DFT results

Crystal	Case	Functional	Remark	Electronic energy of the singlet relative to the septet [eV]
gaseous Mo(EtCp)⁻	septet, anion of: (ethylcyclopentadienyl)molybdenum	r2SCAN-D4//ωB97X-D3(BJ)	the singlet is spin-contaminated, so the true gap may differ much	0.88